Simulation summary

optB88-vdW//rev-vdW-DF2 predicts that the reaction MoO2(C2H5)I* + H* → MoO2I* + C2H6* on Mo(110) (remark: this method puts whole depositions too far uphill; a bond is so stretched that an adsorbate may be little more than its pieces) has a reaction energy E_rxn, non-interacting separate adsorbates of 0.15 eV.
RPBE ΔSCF on r2SCAN+rVV10 geometries predicts that a Cl atom (bonded to 3 W of the surface; one of 3 alike) of reacted SiCl4 (split into ClSi (on W) and 3 × Cl (on W)) on bare W(110) (coverage 0.88 per nm²) (remark: not checked against measurements; other products may be lower) has a BE(Cl 2p3/2) + Φ(adsorbate-free surface) − BE(Cl 2p3/2, Cl bonded to Si in SiCl₄ gas) of -2.34 eV.